When an ordered monolayer of the phosphonic acid C6H2F5O3P (R-PO(OH)2 → RPO3H* + H*, R = pentafluorophenyl, H* on a surface anion) on clean (-111) surface of monoclinic ZrO2 is calculated with rev-vdW-DF2 (remark: not checked against measurements; a small difference, which magnifies errors; at one density or more, protons moved, so the layer isn't quite the equation's product), the incremental reaction energy per added molecule (2.25 → 3.38 nm⁻², negative if exothermic) is -2.7 eV.
When an ordered monolayer of the alcohol C4H10O (R-OH → RO* + H*, R = butyl, H* on a surface anion) on clean rutile TiO2(110) is calculated with r²SCAN+rVV10 on rev-vdW-DF2 geometries (remark: not checked against measurements; sensitive to the slab's thickness; a small difference, which magnifies errors; at one density or more, not every molecule is bonded to the surface; at one density or more, protons moved, so the layer isn't quite the equation's product), the incremental reaction energy per added molecule (3.49 → 5.23 nm⁻², negative if exothermic) is -0.5 eV.